DFT results

r2SCAN meta-GGA gives Hf7Co2Bi2 [Imm2] a worst-axis resistivity scaling figure of merit ρ0 × λ of 76.2 ×10⁻¹⁶ Ω m².

r2SCAN meta-GGA gives Cu8 Ga3 [C2/m, monoclinic] a worst-axis resistivity scaling figure of merit ρ0 × λ of 9.52 ×10⁻¹⁶ Ω m².

r2SCAN meta-GGA gives Ga2 Si1 Sn1 Sr3 [Imm2, orthorhombic] a worst-axis resistivity scaling figure of merit ρ0 × λ of 208 ×10⁻¹⁶ Ω m².

r2SCAN meta-GGA gives Ca5 Ga1 [P4/mmm, tetragonal] a worst-axis resistivity scaling figure of merit ρ0 × λ of 21.9 ×10⁻¹⁶ Ω m².

r2SCAN meta-GGA predicts that Mg2 Sc4 Y1 [Cmmm, orthorhombic] has a worst-axis resistivity scaling figure of merit ρ0 × λ of 61.1 ×10⁻¹⁶ Ω m².

r2SCAN meta-GGA predicts that Nb1 Ta5 [Cmmm, orthorhombic] has a worst-axis resistivity scaling figure of merit ρ0 × λ of 5.85 ×10⁻¹⁶ Ω m².

r2SCAN meta-GGA gives Mg3Ag4In2Ga2 [P-3m1] a worst-axis resistivity scaling figure of merit ρ0 × λ of 11.9 ×10⁻¹⁶ Ω m².

r2SCAN meta-GGA gives C1 Ru2 Y1 Zn2 [P4/mmm, tetragonal] a worst-axis resistivity scaling figure of merit ρ0 × λ of 20.0 ×10⁻¹⁶ Ω m².

r2SCAN meta-GGA gives Au5 Y6 Zn1 [Cmmm, orthorhombic] a worst-axis resistivity scaling figure of merit ρ0 × λ of 18.2 ×10⁻¹⁶ Ω m².

r2SCAN meta-GGA gives Cr3 Si4 [I4/mmm, tetragonal] a worst-axis resistivity scaling figure of merit ρ0 × λ of 39.9 ×10⁻¹⁶ Ω m².

r2SCAN meta-GGA gives Ca4 Ga1 Sn3 [Pmm2, orthorhombic] a worst-axis resistivity scaling figure of merit ρ0 × λ of 198 ×10⁻¹⁶ Ω m².

r2SCAN meta-GGA gives Au8 Ge1 In2 [Immm, orthorhombic] a worst-axis resistivity scaling figure of merit ρ0 × λ of 20.7 ×10⁻¹⁶ Ω m².